DFT results

rigid-ion Morse (force field) gives monoclinic Si$_2$GeO$_6$ (space group C2, No. 5) an energy relative to the composition-weighted average of GeO$_2$ and SiO$_2$ in their P3221 forms of 7.774 meV atom⁻¹.